Crystal; Case; Functional; Remark; Result
chlorine-passivated Si(100)-2×1 surface with one chlorine atom on each dimer atom; "etch step (*Si)2CCl2 + HCl(g) → (*Si)CHCl2 + *SiCl (HCl breaking the C-Si back bond; once the site has reacted with 1 Cl2; C in place of the reacting Si atom), 1.18 nm² slab model"; rev-vdW-DF2//r²SCAN+rVV10; "r2SCAN+rVV10 missed its lab check on barriers; a lower path may exist; includes the strain of a crowded layer"; "E(TS) − E(adsorbed reactants) 2.04 eV; barrier height relative to the separated reactants 1.89 eV; reverse activation energy 2.33 eV; ΔE‡_overall (maximum of E_j − E_i with state j after state i) 2.04 eV"
β-Si₃N₄(0001) surface with 6.0 NH₂/nm² and 6.0 NH/nm²; "reaction N-SiCl3* + H → N-SiCl2* + HCl (ligand's removal by a hydrogen atom; following N-H* + SiCl4 → N-SiCl3* + HCl; the grafted Si is bonded to one NH of the surface), lateral cell area of 1.50 nm²"; rev-vdW-DF2//r²SCAN+rVV10; "not checked against measurements; a lower path may exist"; "surface reaction barrier from the adsorbed reactant, E_act 0.41 eV; transition state energy with respect to the isolated reactants 0.29 eV; reverse barrier height with respect to the products in their adsorbed state 0.40 eV; overall energy barrier including desorption (largest rise from any state to a later one) 0.41 eV"